DFT results

With r2SCAN meta-GGA, we obtain for a Hg atom occupying a Na lattice site in Na2Be2O3 (space group P2_1/c, #14) (substituted fraction x = 1/8) an energy of substitution of 4.73 eV. With DFT (PBEsol), we obtain for a C atom occupying a N lattice site (site 3 of 4) in Ga3AlN4 (space group P3m1, #156) (substituted fraction x = 1/16) an energy of substitution of 3.64 eV. Calculations on Mn substituting for Sc (site 3 of 3) in Sc7AlN8 (space group Cmmm) (1 in 14) with DFT-LDA (remark: doubtful: the run may have ended in a false, metastable or unconverged electronic or spin state) yield an energy of substitution of 4.27 eV. Calculations on an As atom occupying a Si lattice site in Co2HfSi2 (space group I4/mmm, #139) (substituted fraction x = 1/10) with PET-OMat-S (machine-learned potential) yield an energy of substitution of 0.73 eV. Calculations on Nb substituting for Mo in TiMoSeTe3 (space group P3m1) (1 in 4) with DFT-LDA (remark: doubtful: it includes the strain energy of another functional's geometry) yield an energy of substitution of -0.42 eV. With SevenNet-0 (machine-learned potential), we obtain for an Y atom occupying a Ba lattice site in BaSrO2 (space group P4/mmm, #123) (substituted fraction x = 1/8) an energy of substitution of -2.27 eV. With DFT (PBE), we obtain for Bi substituting for S in shandite Rh3Sn2S2 (space group R-3m) (1 in 8) (remark: doubtful: it includes the strain energy of another functional's geometry) an energy of substitution of 1.80 eV. With SevenNet-l3i5 (machine-learned potential), we obtain for Pt substituting for Pd in PdSe2 (space group Pa-3) (1 in 8) an energy of substitution of 0.09 eV. With revPBE, we obtain for a Sn atom occupying a Ga lattice site (next to 1 As and 3 P) in Ga3PAsSb (space group P3m1, #156) (substituted fraction x = 1/12) (remark: doubtful: it includes the strain energy of another functional's geometry) an energy of substitution of 0.88 eV. Calculations on C substituting for N (site 3 of 3) in HfZr3N4 (space group Pmmm) (1 in 16) with r2SCAN meta-GGA (remark: doubtful: it includes the strain energy of another functional's geometry) yield an energy of substitution of 1.43 eV. Calculations on a Cd atom occupying a Ni lattice site in NiO (space group R-3m, #166) (substituted fraction x = 1/14) with DFT (PBE) (remark: doubtful: it includes the strain energy of another functional's geometry) yield an energy of substitution of -0.05 eV. Calculations on a Bi atom occupying a Te lattice site (site 3 of 3) in W2SeTe3 (space group P3m1, #156) (substituted fraction x = 1/12) with rev-vdW-DF2 (remark: doubtful) yield an energy of substitution of 1.42 eV. With DFT (PBE), we obtain for a Sb atom occupying a Sn lattice site in SnGe4C (space group P3m1, #156) (substituted fraction x = 1/4) (remark: doubtful: it includes the strain energy of another functional's geometry) an energy of substitution of 0.02 eV. Calculations on W substituting for Mo (site 1 of 2) in TiMo3S8 (space group P-6m2) (1 in 12) with rVV10 yield an energy of substitution of 0.19 eV. Calculations on a Pb atom occupying a Sr lattice site in cubic SrTiO3 (space group Pm-3m, #221) (substituted fraction x = 1/7) with DFT (PBE) (remark: doubtful: it includes the strain energy of another functional's geometry) yield an energy of substitution of 4.59 eV. Calculations on Pb substituting for Ga (site 1 of 2) in GaAlN2 (space group P3m1) (1 in 8) with MACE-MPA-0 (machine-learned potential) yield an energy of substitution of 4.01 eV.